DFT results

In₃PAs₂ (space group P3m1), point defect v_In (q = 0) (site 6 of 6), 48 atoms per supercell
functional: r2SCAN meta-GGA
remark: doubtful: the moment doesn't fit the electron count, so bands are partly filled on this k-mesh
net spin moment of the cell: 0.556 μB
largest spin moment on one atom: 0.126 μB

CsGeBrI₂ (space group P1), point defect I_Ge (q = 0), 30 atoms per supercell
functional: DFT (PBEsol)
remark: doubtful
net spin moment of the cell: 0.163 μB
largest spin moment on one atom: 0.038 μB

LiHAlPO₅ (space group P1̄), point defect v_Al (q = 0) (site 2 of 2), 36 atoms per supercell
functional: DFT-LDA
net spin moment of the cell: 3 μB

ferroelectric LiNbO₃, point defect Te_Li, 1-in-8 replacement
functional: r2SCAN+D3(BJ)
remark: doubtful: the moment doesn't fit the electron count, so bands are partly filled on this k-mesh
net spin moment of the cell: 2.333 μB
largest spin moment on one atom: 0.342 μB

In₂Al₆AsSb₇ (space group P3m1), point defect Pb_In (next to 3 As and 1 Sb), 1-in-6 replacement
functional: M06-SX
remark: doubtful
net spin moment of the cell: 0.500 μB
largest spin moment on one atom: 0.052 μB

La₄MnOSe₆ (space group P6₃mc), point defect Sr_La (site 1 of 2), 1-in-8 replacement
functional: r2SCAN meta-GGA
net spin moment of the cell: 9 μB
largest spin moment on one atom: 4.324 μB

Co4NiCu (space group P3m1)
functional: HSE06 hybrid DFT
remark: doubtful: the run may have ended in a false, metastable or unconverged electronic or spin state
net spin moment of the cell: 50.15 μB
largest spin moment on one atom: 2.101 μB

chalcopyrite ZnSiAs₂, point defect Nb_Zn, 1-in-10 replacement
functional: PBEsol+SOC
net spin moment of the cell: 0.999 μB
largest spin moment on one atom: 0.592 μB
largest orbital moment on one atom, in size: 0.033 μB

SiC (space group P3m1), point defect Ir_Si (site 5 of 5), 1-in-20 replacement
functional: DFT-LDA
remark: doubtful
net spin moment of the cell: 0.160 μB
largest spin moment on one atom: 0.058 μB

CsRbK₂Cl₄ (space group P2/m), point defect v_Rb (q = 0), 32 atoms per supercell
functional: r2SCAN meta-GGA
net spin moment of the cell: 1 μB
largest spin moment on one atom: 0.122 μB

Mg2TiO4 (space group P4122), As substituting for Mg (6-fold site), 1 in 8
functional: PBEsol+U
net spin moment of the cell: 1 μB
largest spin moment on one atom: 0.849 μB

Ga₅Al₃N₇P (space group P3m1), point defect Fe_Ga (site 2 of 5), 20% Fe doping
functional: r2SCAN meta-GGA
remark: doubtful: the moment doesn't fit the electron count, so bands are partly filled on this k-mesh
net spin moment of the cell: 4.403 μB
largest spin moment on one atom: 3.811 μB

LaAuO₃ (space group P2₁/m), point defect Cuᵢ (q = 0), 30 atoms per supercell
functional: DFT-LDA
net spin moment of the cell: 0.996 μB
largest spin moment on one atom: 0.377 μB

MgZnSe2 (space group Cm), neutral Zn vacancy (site 1 of 3), 24-atom cell
functional: AM05
net spin moment of the cell: 1.962 μB
largest spin moment on one atom: 0.490 μB

Li₂AgMnCl₆ (space group P1), point defect v_Cl (q = 0) (site 3 of 6), 30 atoms per supercell
functional: DFT-LDA
net spin moment of the cell: 13 μB
largest spin moment on one atom: 4.222 μB

MnIr₂Co (space group P4/mmm), point defect v_Mn (q = 0), 32 atoms per supercell
functional: HSE06 hybrid DFT
net spin moment of the cell: 41.39 μB
largest spin moment on one atom: 3.913 μB

LaFe3B4O12 (space group R32), neutral B vacancy (site 2 of 2), 40-atom cell
functional: PBEsol+SOC
remark: not the ground state
net spin moment of the cell: 26.96 μB
largest spin moment on one atom: 4.038 μB
largest orbital moment on one atom, in size: 0.018 μB

Cs₄Ti₃S₁₄ (space group C2/c), point defect Nb_Ti (8-fold site), 1-in-6 replacement
functional: PBEsol+SOC
net spin moment of the cell: 1.006 μB
largest spin moment on one atom: 0.397 μB
largest orbital moment on one atom, in size: 0.003 μB

KMg4Sb3 (space group P4/mmm), Ag substituting for Mg, 1 in 16
functional: PBEsol+U
remark: doubtful
net spin moment of the cell: 0.248 μB
largest spin moment on one atom: 0.033 μB

K₂HgSeTe (space group P2₁/m), point defect Sb_Se, 1-in-6 replacement
functional: AK13
net spin moment of the cell: 1 μB
largest spin moment on one atom: 0.359 μB

InGa₂Al₄N₇ (space group R3m), point defect v_Al (q = 0) (site 3 of 4), 42 atoms per supercell
functional: r2SCAN meta-GGA
remark: doubtful: the moment doesn't fit the electron count, so bands are partly filled on this k-mesh
net spin moment of the cell: 2.75 μB
largest spin moment on one atom: 0.583 μB

Ga3AlN4 (space group R3m), neutral Ga vacancy (site 3 of 3), 32-atom cell
functional: DFT (PBEsol)
net spin moment of the cell: 3 μB
largest spin moment on one atom: 0.536 μB

MgZn₂O₃ (space group Pm), point defect v_Mg (q = 0) (site 2 of 2), 24 atoms per supercell
functional: SCAN+rVV10
net spin moment of the cell: 2 μB
largest spin moment on one atom: 0.414 μB

Zn₂SSe (space group P1), point defect Zn_Se (q = 0) (site 2 of 3), 36 atoms per supercell
functional: PBEsol+D3
remark: doubtful: a missing or small moment may come from starting with too little spin, or none
net spin moment of the cell: 0.000 μB
largest spin moment on one atom: 0.000 μB

InGa₃Al₃P₇ (space group R3m), point defect v_Al (q = 0) (site 2 of 3), 42 atoms per supercell
functional: r2SCAN meta-GGA
net spin moment of the cell: 2.981 μB
largest spin moment on one atom: 0.418 μB

rock-salt PbTe (space group Fm3̄m), point defect Nb_Pb, 1-in-16 replacement
functional: r2SCAN+rVV10
net spin moment of the cell: 3 μB
largest spin moment on one atom: 2.350 μB

Cs3MgH5 (space group I4/mcm), Ag substituting for Mg, 1 in 4
functional: DFT (PBEsol)
remark: doubtful: the moment doesn't fit the electron count, so bands are partly filled on this k-mesh
net spin moment of the cell: 0.890 μB
largest spin moment on one atom: 0.177 μB

C₆NH₆Br₃ (space group P2₁/m), point defect v_H (q = 0) (site 3 of 5), 32 atoms per supercell
functional: r2SCAN+D3(BJ)
net spin moment of the cell: 1 μB
largest spin moment on one atom: 0.508 μB

Sr2AlNbO6 (space group Fm-3m), Ru substituting for Al, 1 in 4
functional: r2SCAN meta-GGA
net spin moment of the cell: 1 μB
largest spin moment on one atom: 0.692 μB

periclase (MgO), point defect Re_Mg, 1-in-27 replacement
functional: BEEF-vdW
net spin moment of the cell: 0.999 μB
largest spin moment on one atom: 0.787 μB

brownmillerite Ca₂Al₂O₅, point defect Pd_Ca, 1-in-8 replacement
functional: DFT-LDA
net spin moment of the cell: 2 μB
largest spin moment on one atom: 1.119 μB

Ge3N4 (space group P31c), Rh substituting for Ge (site 2 of 2), 1 in 12
functional: DFT (PBEsol)
net spin moment of the cell: 1 μB
largest spin moment on one atom: 0.400 μB